Task: estimate the r2SCAN+rVV10 result for monoclinic Hg2In4O2S5Cl2 (Pm).
Answer: total magnetic moment per atom 0.0 Bohr magnetons per atom